We ran AM05 on WVTiC₃ (#174) and found that its calculated energy band gap is 0.00 eV.
We ran HSE06 on SrPb4 (I4/mmm) and found that its calculated energy band gap is 0.00 eV.
We ran HSE06 on Sc₃CoNiPt (#139) and found that its calculated energy band gap is 0.00 eV.
When AgTl₃P₂Se₂ (#115) (with the lattice vectors of AgIn₃P₂Se₂) is calculated with HSE06 (remark: doubtful: the run may have ended in a false, metastable or unconverged electronic or spin state), the calculated energy band gap is 0.16 eV.